{"formula": "tetragonal Ru4Fe4Ir", "sg": "I4/mmm, no. 139", "xc": "optPBE-vdW", "remark": "doubtful: it includes the strain energy of another functional's geometry", "mixing enthalpy with respect to I4/mmm IrRu8 and I4/mmm IrFe8 [meV atom⁻¹]": 18.90}